Computed values

Within optB88-vdW on rev-vdW-DF2 geometries, an ordered monolayer of the thiol C6H6S (R-SH → RS* + ½ H2, R = phenyl) on bare Cu(110) substrate (remark: not checked against measurements; without the metal adatoms that real thiolates bind; a thicker slab binds a little more weakly; a small difference, which magnifies errors; at one density or more, a ring has leant over, and binds through its carbons) is found to have a ΔE per added molecule (3.19 → 3.72 molecules/nm², ΔE < 0 favorable) of -1.6 eV.